- D88 Ti₅Si₃, Ag atom occupying a Si lattice site, 1 out of 12: r2SCAN+SOC near-Fermi-level density of states (DOS, window half-width ≈ 0.4 eV) 0.702 states/eV per atom
- D019 SnTi₃ (No. 194), In atom occupying a Sn lattice site, 1 out of 6: hybrid DFT (HSE06) near-Fermi-level density of states (DOS, window half-width ≈ 0.4 eV) 0.739 states/eV per atom
- Zn₂PdZr₂ (No. 127): DFT-PBEsol near-Fermi-level density of states (DOS, window half-width ≈ 0.4 eV) 0.793 states/eV per atom
- Sn₃GaRh₄La₂ (No. 21): BEEF-vdW near-Fermi-level density of states (DOS, window half-width ≈ 0.4 eV) 0.733 states/eV per atom
- SrAgZnSi2 (I-4m2), Al substituting for Zn, 1 in 5: hybrid DFT (HSE06) near-Fermi-level density of states (DOS, window half-width ≈ 0.4 eV) 0.182 states/eV per atom
- Ga₂Al₄FeY₂ (No. 139): DFT (LDA) near-Fermi-level density of states (DOS, window half-width ≈ 0.4 eV) 0.528 states/eV per atom, DOS spin polarization near E_F -21.21 %, largest local magnetic moment (spin contribution) 0.716 μB, magnetocrystalline anisotropy energy E_MCA (positive favors an easy axis) 0.002 meV per atom, E_MCA/V (easy axis positive) 0.017 MJ/m³, atomic orbital magnetic moment (most magnetic element) 0.049 μB
- Cr₂₃C₆ (No. 225), Fe atom occupying a Cr lattice site (12-fold site), 1 out of 23: DFT (LDA) near-Fermi-level density of states (DOS, window half-width ≈ 0.4 eV) 0.863 states/eV per atom
- Ni₂Pd₂GeSi (No. 99): DFT (r2SCAN) near-Fermi-level density of states (DOS, window half-width ≈ 0.4 eV) 0.194 states/eV per atom
- Cu₂CoLa₆Ba₃ (No. 162): HISS near-Fermi-level density of states (DOS, window half-width ≈ 0.4 eV) 1.380 states/eV per atom
- ZnPd₅ (No. 12): HISS near-Fermi-level density of states (DOS, window half-width ≈ 0.4 eV) 0.714 states/eV per atom
- CoFe₅ (No. 123), neutral Co vacancy defect, 24-atom simulation cell: DFT-PBEsol near-Fermi-level density of states (DOS, window half-width ≈ 0.4 eV) 0.916 states/eV per atom, DOS spin polarization near E_F 11.32 %, total magnetic moment per cell 51.17 μB, largest local magnetic moment (spin contribution) 2.553 μB
- Al₄CuPdCa₂ (No. 38), neutral Ca vacancy defect (next to 10 Al and 3 Pd), 32-atom simulation cell: hybrid DFT (HSE06) near-Fermi-level density of states (DOS, window half-width ≈ 0.4 eV) 0.339 states/eV per atom
- Pd₅ScS (No. 123), neutral Sc vacancy defect, 28-atom simulation cell: OFR2 near-Fermi-level density of states (DOS, window half-width ≈ 0.4 eV) 0.446 states/eV per atom
- Si6CGe5 (Pm), H substituting for Ge (site 2 of 5), 1 in 20: DFT (r2SCAN) near-Fermi-level density of states (DOS, window half-width ≈ 0.4 eV) 0.134 states/eV per atom
- L12 TaCo3 (Pm-3m), Pt substituting for Ta, 1 in 8: DFT-PBEsol (remark: doubtful: the cell isn't fully relaxed) near-Fermi-level density of states (DOS, window half-width ≈ 0.4 eV) 1.226 states/eV per atom, DOS spin polarization near E_F -6.30 %, total magnetic moment per cell 6.976 μB, largest local magnetic moment (spin contribution) 0.430 μB
- BiHf₉Si₅ (No. 12), pair in the far arrangement: WC near-Fermi-level density of states (DOS, window half-width ≈ 0.4 eV) 0.633 states/eV per atom
- Al₂Ir₂Mn₂VTa (No. 115), neutral vanadium-on-Mn antisite defect, 32-atom simulation cell: hybrid DFT (HSE06) near-Fermi-level density of states (DOS, window half-width ≈ 0.4 eV) 0.059 states/eV per atom, DOS spin polarization near E_F -88.99 %, total magnetic moment per cell 2 μB, largest local magnetic moment (spin contribution) 2.088 μB
- InTiZr₂ (No. 123): DFT (LDA) near-Fermi-level density of states (DOS, window half-width ≈ 0.4 eV) 1.161 states/eV per atom
- MnBi₂Pd₃O₈ (No. 2), Pb atom occupying a Bi lattice site, 1 out of 4: r2SCAN-L near-Fermi-level density of states (DOS, window half-width ≈ 0.4 eV) 0.117 states/eV per atom, DOS spin polarization near E_F 4.74 %, total magnetic moment per cell 5.84 μB, largest local magnetic moment (spin contribution) 2.693 μB
- HfZrAsP (P63mc), Nb substituting for Zr, 1 in 8: r2SCAN+SOC near-Fermi-level density of states (DOS, window half-width ≈ 0.4 eV) 0.268 states/eV per atom
- CrCo4Ga3 (P4/mmm), neutral Co vacancy (8-fold site), 32-atom cell: DFT (r2SCAN) (remark: doubtful) near-Fermi-level density of states (DOS, window half-width ≈ 0.4 eV) 0.511 states/eV per atom, DOS spin polarization near E_F 39.70 %, total magnetic moment per cell 16.28 μB, largest local magnetic moment (spin contribution) 1.774 μB
- Ga₃Cu₂Mn (No. 123): DFT (r2SCAN) near-Fermi-level density of states (DOS, window half-width ≈ 0.4 eV) 0.304 states/eV per atom, DOS spin polarization near E_F 6.90 %, largest local magnetic moment (spin contribution) 3.403 μB
- InIr₂Ti (No. 123), neutral N interstitial, 32-atom simulation cell: DFT-PBEsol near-Fermi-level density of states (DOS, window half-width ≈ 0.4 eV) 0.427 states/eV per atom
- hexagonal ZrO, Pt atom occupying a Zr lattice site (6-fold site), 1 out of 27: HISS near-Fermi-level density of states (DOS, window half-width ≈ 0.4 eV) 0.142 states/eV per atom